Cd2 Cl6 Hg1 in P1̄, #2 | r2SCAN+D4 | holes' least distance to the next band, among the states near their edge 0.11 eV | hole mass in the lightest direction 1.28 mₑ | hole mass in the heaviest direction 14.48 mₑ | holes' distance to the next band at their edge 0.26 eV
Bi1 Cl2 Lu1 O2 in P2₁/m, #11 | r2SCAN+D4 | holes' least distance to the next band, among the states near their edge 0.08 eV | hole mass in the lightest direction 0.99 mₑ | hole mass in the heaviest direction 12.05 mₑ | holes' distance to the next band at their edge 0.21 eV